Compound & Symmetry & Functional & Highest value of the Brillouin figure n⁷p²/(ρv) [10⁻⁹ m² s/kg] & Mean refractive index change per unit pressure [10⁻³ per GPa] & Highest photoelastic stress coefficient [per TPa] & Maximum acousto-optic figure of merit M$_{2}$ for longitudinal waves [10⁻¹⁵ s³/kg] \\
\hline
AgCu$_{2}$TaS$_{4}$ & P-42m & r2SCAN+rVV10 & 1515.4 & 30.15 & 37.4 & 42.69 \\
Sr$_{2}$TaN$_{3}$ & C2/c & r2SCAN+rVV10 & 341.5 & 5.50 & 8 & 3.25 \\